formula; case; functional; mean atomic charge of Sn from Bader analysis [e]; mean atomic charge of Zr from Bader analysis [e]; mean atomic charge of O from Bader analysis [e]
Sn-substituted Pca2₁ ZrO2, 6.25% of cation sites; (001)-oriented film at 0% biaxial strain, single Zr30Sn2O64 special quasirandom structure; r2SCAN+rVV10; 2.60; 2.69; -1.34